First-principles data

| Compound | Space group | Functional | Total magnetic moment per atom [μ_B/atom] |
|---|---|---|---|
| NaLi2P2 | I4/mmm | r2SCAN meta-GGA | 0.00 |
| RbTlI3Br | I4mm | r2SCAN meta-GGA | 0.00 |
| NaLiTiSe3 | Cm | r2SCAN meta-GGA | 0.00 |
| ZrIrGe | P-62m | r2SCAN meta-GGA | 0.00 |
| ScAl2Ge2 | P-3m1 | r2SCAN meta-GGA | 0.00 |
| KSrPt2P2 | P-3m1 | r²SCAN+rVV10 | 0.00 |
| LaBiO2Te | I4_1/amd | r²SCAN+rVV10 | 0.00 |
| Cs4SnSiP4 | P-42m | r²SCAN+rVV10 | 0.00 |